DFT results

Ba3Sr2CaF6 (C2/m) by HSE06 → theoretical band gap Eg 0.00 eV
ordered Sc0.75Al0.25N (R-3m, rhombohedral) by LDA (remark: doubtful: the gap is so narrow that the bands may be crossed or inverted) → theoretical band gap Eg 0.10 eV